DFT results

When gaseous MgCp(NCO)⁺ (doublet, cation of: (cyclopentadienyl)(isocyanato)magnesium) is calculated with ωB97X-D3(BJ), the shortest Mg-C distance (center to ligand) is 2.416 Å, the longest Mg-C distance (center to ligand) is 2.446 Å, the Mg-N distance is 1.828 Å and the Cp-Mg-N angle is 178 degrees.

We ran PBE0-D3(BJ) on gaseous [Mg(iPr)2]2 and found that its shortest Mg-C distance (centre to ligand) is 2.113 Å, its longest Mg-C distance (centre to ligand) is 2.274 Å, its intrinsic atomic orbital charge on the central Mg is 1.43 e, its Bader charge on the central Mg is 1.61 e and its distance between the two central atoms is 2.663 Å.